- reaction 2 NH2* → NH3* + NH* on N-terminated ε-TaN(10-11): r²SCAN+rVV10//rev-vdW-DF2 (remark: not checked against measurements) reaction energy with each species adsorbed separately 0.64 eV
- monoclinic HfO2(-111) with hydroxyl coverages of 2.3 OH/nm² (terminal) and 2.3 OH/nm² (bridging), reaction O-H* + HfI4 → O-HfI3* + HI (first ligand exchange), surface supercell of 1.31 nm²: rev-vdW-DF2//r²SCAN+rVV10 (remark: not checked against measurements; other bonds change too) ΔE_ads before reaction (negative if bound) -2.35 eV
- amorphous TiO2 surface bearing 4.1 OH groups per nm², reaction O-H* + Ru(EtCp)2 → O-Ru(EtCp)* + EtCpH (Ru(EtCp)2 = bis(ethylcyclopentadienyl)ruthenium) at a full inhibitor layer of butylphosphonic acid (bound by BuPO3H2 + OH* → PC4H10O3* + H2O; 3.4 per nm²), supercell area of 1.46 nm²: r²SCAN+rVV10 (remark: not checked against measurements; from a constrained structure, not a true saddle; its electronic state is in doubt; one patch of a glass that a learned potential made) saddle-point energy relative to the isolated reactants 7.84 eV, activation barrier relative to the adsorbed state 8.73 eV, ΔETS, inhibited minus uninhibited surface, each at its best site 7.43 eV
- gas-phase dissociative ionization e⁻ + AsH(vinyl) → As(vinyl)⁺ + H + 2 e⁻: PBE0-D3(BJ)//ωB97X-D3(BJ) (remark: not checked against measurements) thermochemical threshold Eth(0 K) 11.15 eV
- AlN (aluminium nitride) (P63mc), ordered alloy formed by replacing 1 out of every 4 Al atoms with Sc, hexagonal wurtzite, P3m1-symmetric Al3ScN4 cell with no net charge, containing pure Sc (0001) atomic layers, stretched along [0001], free of lateral and shear stress: r2SCAN transverse strain perpendicular to the loading direction and to [2-1-10] at 1% tensile strain -0.3 %, transverse strain perpendicular to the loading direction and to [2-1-10] at 2.5% tensile strain -0.6 %, transverse strain perpendicular to the loading direction and to [2-1-10] at 5% tensile strain -1.1 %, transverse strain perpendicular to the loading direction and to [2-1-10] at 7.5% tensile strain -1.4 %, transverse strain perpendicular to the loading direction and to [2-1-10] at 10% tensile strain -1.7 %, transverse strain perpendicular to the loading direction and to [2-1-10] at 12.5% tensile strain -1.9 %
- Ruddlesden-Popper Sr2TiO4, (001) film at +3% biaxial strain, space group Fmm2, the ideal Ruddlesden-Popper cell's axes a ≤ b, single domain at 0 K and fixed strain: r²SCAN+rVV10 with PBEsol's Born charges and ε∞ (remark: this method missed its lab check; functionals give different space groups; the cell is polar, so this may be a frozen ferroelectric's response) effective out-of-plane k value over ±1 MV/cm 16.2, out-of-plane polarization change ΔP⊥ under an applied field of 1 MV/cm 1.35 μC/cm², electrostatic energy density stored at 1 MV/cm along the film normal 0.67 J/cm³
- InGaZnO4 in the amorphous state, O atom (bonded to 1 In, 1 Ga and 2 Zn; 3.30 Å from the defect) at interstitial H (charge +1; as a hydroxyl; nearest metals In at 2.6 Å, In at 2.7 Å, Ga at 3.0 Å, Ga at 3.0 Å and Zn at 3.4 Å): r2SCAN (remark: not checked against measurements; a learned potential made the glass; without the cell's charged background, about 0.2 eV higher per unit of positive charge; with the core hole its sign may differ) initial-state chemical shift of the O 1s binding energy from its mean in the defect-free film 0.26 eV, initial-state O 1s core-level binding energy shift relative to the same atom in the defect-free structure 0.05 eV
- elementary step SiH4* → SiH3* + H* on the Si-terminated (210) surface of TiSi (cell with b < c < a): rev-vdW-DF2 (remark: this method missed its lab check) activation energy from the adsorbed reactant 0.27 eV, transition-state energy relative to the gas-phase reactant -0.86 eV
- isolated Mo adatom on W(110) under 1.5% biaxial tensile strain: r²SCAN+rVV10 distance to the closest W atom at the energetically most favorable site 2.44 Å, vertical distance above the outermost atom of the clean surface, at the minimum-energy site 1.81 Å, Bader charge at the most stable site -0.11 e, absolute Hirshfeld spin moment of the adatom at its most stable site 0.00 μB
- gaseous RhCp(NMe3), name: (cyclopentadienyl)(trimethylamine)rhodium: B2GP-PLYP-D3(BJ)//ωB97X-D3(BJ) (remark: not checked against measurements; a ground state's spin is unsure; spin-contaminated; an electronic state is unsure; the ion is at best metastable) anion VDE 0.04 eV
- near-interfacial V_O defect with one H atom added, a-HfO2 on a-InGaZnO4, distance from interface 1 into the amorphous InGaZnO4: 1.0 Å: TASK (remark: one site in one model; one charge is only metastable; the passivant doesn't stay bonded at the defect; includes a wider rearrangement of the stack; the same calculation in HSE06 missed its lab check) Et − Ev (+3/+2), a-InGaZnO4 3.55 eV
- β-gallium sesquioxide, interstitial Cl (Cl_i) diffusion, path: the lowest for long-range travel along one line, charge +1: r2SCAN (remark: a rival form or path lies close; not checked against measurements) migration barrier at a hydrostatic volumetric strain of -1.5% 0.243 eV, migration barrier at a hydrostatic volumetric strain of +1.5% 0.312 eV, hopping barrier for (001) biaxial strain of +2% 0.289 eV, migration energy at -1% strain under uniaxial stress along [100] 0.348 eV, migration energy at +1% strain under uniaxial stress along [100] 0.210 eV
- zinc-blende gallium monophosphide, Ga_i defect, charge +2, spin 1/2, about Td symmetry, nucleus: P with 5 Ga at 2.41 to 2.46 Å, 2.41 Å from the atom with the most spin, mean of 4 alike: HSE06 (remark: the isotropic part lacks core polarization) isotropic component of the phosphorus-31 hyperfine tensor 80.7 MHz, ³¹P dipolar HFC A_dip (A∥ = A_iso + 2A_dip) 6.56 MHz
- appearance of F⁺ from gaseous SnF2(NH2)2 under electron impact (co-products: SnF(NH2)2 + 2 e⁻): ωB97M-V//ωB97X-D3(BJ) (remark: not checked against measurements) thermochemical threshold Eth(0 K) 22.31 eV
- dried a-SiO2 substrate with strained Si exposed at the surface and free OH at 1.4 groups/nm², reaction HfCl4 → HfCl3* + Cl* at a full inhibitor layer of aniline (bound by aniline → C6H6N* + H*; 1.4 per nm²), supercell area of 1.45 nm²: r²SCAN+rVV10 (remark: not checked against measurements; an unconfirmed saddle; one patch of a glass that a learned potential made; the slab has a lower form) saddle-point energy relative to the isolated reactants 0.12 eV, activation barrier relative to the adsorbed state 1.32 eV, ΔETS, inhibited minus uninhibited surface, each at its best site 1.10 eV
- coherently strained Pd on Ir(110): PBEsol (remark: the same calculation in r2SCAN+rVV10 missed its lab check on wetting) per-atom energy of deposited monolayer 1 relative to the unstrained bulk metal (negative if the film wets the substrate) -0.66 eV, layer 2 addition energy per atom, relative to the equilibrium bulk metal -0.16 eV, layer 3 addition energy per atom, relative to the equilibrium bulk metal 0.09 eV, change in surface energy on adding the first monolayer, relative to the bulk metal -1.02 J m-2, per-atom atomization energy of the first adsorbed monolayer, to free atoms and the bare substrate 5.10 eV, energy per atom to bury the first monolayer beneath the top substrate layer 1.09 eV